Within r²SCAN, cubic Ca4CuIn12 in Im-3m is found to have an interband contribution to ε_2 at 0.5 eV of 103, an interband contribution to ε_2 at 0.75 eV of 70, an interband contribution to ε_2 at 1 eV of 76, an interband contribution to ε_2 at 1.25 eV of 54, an interband contribution to ε_2 at 1.5 eV of 32 and an interband contribution to ε_2 at 2 eV of 17.
Within r²SCAN, rhombohedral Cu3TeS3F in R3m is found to have a band gap pressure coefficient of -16.4 meV/GPa, a theoretical band gap volume deformation potential of 1.10 eV and a bulk modulus of elasticity of 67.2 GPa.
Within r2SCAN+rVV10, HfTeS in P3m1 is found to have a mean energy of the filled sulfur 3p states measured from the Fermi level of -4.30 eV.
Within r²SCAN, orthorhombic La12Ni5Al in Immm is found to have a per-atom electron population of the occupied La(5d) states of 2.3, a mean energy of the filled lanthanum 5d states measured from the Fermi level of -1.51 eV, a per-atom electron population of the occupied La(4f) states of 0.2, a mean energy of the filled lanthanum 4f states measured from the Fermi level of -1.37 eV, a per-atom electron population of the occupied Ni(3d) states of 8.8 and a mean energy of the filled nickel 3d states measured from the Fermi level of -2.16 eV.